DFT results

formula & space group & case & functional & mean transverse strain [%] \\
\hline
trigonal Sc$_2$VN$_3$ & P-3m1 & uniaxially strained by +1.2% along [11-20] & DFT (LDA) & -0.254 \\